{"compound": "Bi2OS2(001)/CoAl2O4(100) interface", "method": "r²SCAN+rVV10", "smallest cross-interface atomic separation [Å]": 2.31, "interface dipole barrier [eV]": -1.60}
{"compound": "Ti(10-10)/monoclinic Ga2O3(100) interface", "method": "r²SCAN+rVV10", "remark": "this method failed a lab check: work of separation", "work of separation W_sep [J m-2]": 2.19}
{"compound": "ZnV2O6(10-1)/ZnCO3(10-14) interface", "method": "r²SCAN+rVV10", "work of separation W_sep [J m-2]": 0.62, "smallest cross-interface atomic separation [Å]": 2.04, "interface dipole barrier [eV]": 0.27}
{"compound": "In(101)/Nb2C(01−11) (anti-CdI2 structure) interface", "method": "r²SCAN+rVV10", "equilibrium interface separation deq [Å]": 2.23}
{"compound": "AlAs0.0625P0.9375/AlAs on GaAs(001)", "method": "HSE06 with spin–orbit coupling", "conduction band step from AlAs0.0625P0.9375 to AlAs [eV]": 0.417, "valence band step from AlAs to AlAs0.0625P0.9375 [eV]": -0.316, "calculated Eg(AlAs0.0625P0.9375) [eV]": 1.871, "calculated Eg(AlAs) [eV]": 1.971}
{"compound": "P4/nmm ZrSiS(001) on P63/mmc AlTi4N3(0001)", "method": "r²SCAN+rVV10", "work of separation W_sep [J m-2]": 3.16, "smallest cross-interface atomic separation [Å]": 2.43, "ΔΦ (ZrSiS relative to AlTi4N3) [eV]": -0.01}
{"compound": "In0.9375Al0.0625As/In0.1875Al0.0625Ga0.75Sb on GaSb(001)", "method": "HSE06 with spin–orbit coupling", "conduction band step from In0.9375Al0.0625As to In0.1875Al0.0625Ga0.75Sb [eV]": 0.780, "valence band step from In0.1875Al0.0625Ga0.75Sb to In0.9375Al0.0625As [eV]": -0.624, "calculated Eg(In0.9375Al0.0625As) [eV]": 0.359, "calculated Eg(In0.1875Al0.0625Ga0.75Sb) [eV]": 0.514}
{"compound": "diamond(001) contacted by Ti3Pt", "method": "r²SCAN with HSE06 band edges", "remark": "this method failed its lab check", "Ec − EF at the interface [eV]": 3.34, "EF − Ev at the interface [eV]": 1.96}
{"compound": "Ti2AlN(10-10)/GeS(100) interface", "method": "r²SCAN+rVV10", "remark": "this method failed a lab check: work of separation", "work of separation W_sep [J m-2]": 1.21}
{"compound": "F-43m InAs(110) on F-43m GaSb(110)", "method": "r²SCAN+rVV10 with dielectric-dependent hybrid r²SCAN band edges", "remark": "this method missed its lab check", "conduction band step from GaSb to InAs [eV]": -0.86, "experiment": "the interface of GaSb with InAs: conduction band offset 0.92 eV (in size)"}
{"compound": "ZnO(10-10) contacted by ZrNi3", "method": "r²SCAN with HSE06 band edges", "remark": "this method failed its lab check", "Ec − EF at the interface [eV]": -0.22, "EF − Ev at the interface [eV]": 2.72}
{"compound": "crystalline Ir3Re on Al2O3, with 7 interfacial O atoms per nm²", "method": "r2SCAN", "remark": "a learned potential made the glass; this method failed its lab check", "effective work function [eV]": 6.309}